formula  system  theory  remark  harmonic frequency ω [cm⁻¹]
α-cristobalite SiO2(101) with 4.9 single silanols per nm²  band of the rock of CH3 bonded to C (the 3rd highest in wavenumber of 3 such; one mode per cell) at the reacting site after the step O-H* + Mo(NtBu)2(NMe2)2 → O-Mo(NtBu)2(NMe2)* + HNMe2, 1.6 nm² cell  rev-vdW-DF2  such values missed their lab check in r2SCAN+rVV10; the product may have lower forms; less sure, as it couples to atoms that were held  551